Within derived from G0W0@r2SCAN, B3 AlSb (start: r²SCAN) is found to have a theoretical absolute offset of the G₀W₀ energy gap E_g from 0.95 eV of 1.04 eV.

Within derived from G0W0@r2SCAN, CdSb2Br2 (space group R-3m) (start: r²SCAN) is found to have a theoretical absolute offset of the G₀W₀ energy gap E_g from 0.95 eV of 0.47 eV.

Within derived from G0W0@r2SCAN, Sn2TeSe3 (space group P-3m1) (start: r²SCAN) is found to have a theoretical absolute offset of the G₀W₀ energy gap E_g from 0.95 eV of 0.18 eV.